| compound | space group | case | method | result |
|---|---|---|---|---|
| Ti₃C₂ (titanium carbide) | Fddd, orthorhombic | - | r²SCAN | mean interband ε″ (800–2500 nm) 28 |
| Rb₂AgVSe₄ (rubidium silver vanadium selenide) | Fddd, orthorhombic | - | r²SCAN+rVV10 | mean Bader charge on rubidium atoms 0.82 e; mean Bader charge on silver atoms 0.24 e; mean Bader charge on vanadium atoms 1.42 e; mean Bader charge on selenium atoms -0.82 e |
| Y₂RuSnSi (yttrium ruthenium tin silicide) | C2/m, monoclinic | Ru-99 Moessbauer spectrometry | r²SCAN | Ru Mössbauer isomer shift with respect to ruthenium metal -0.35 mm/s; quadrupolar coupling constant at the Ru nucleus 0.29 mm/s; principal EFG component V_zz at the Ru site 3.81 ×10²¹ V/m²; EFG asymmetry parameter η at the Ru site 0.49 |
| Ac₃Cu₂RuO₉ (actinium copper ruthenium oxide) | C2/m, monoclinic | - | r²SCAN | theoretical energy gap 0.00 eV |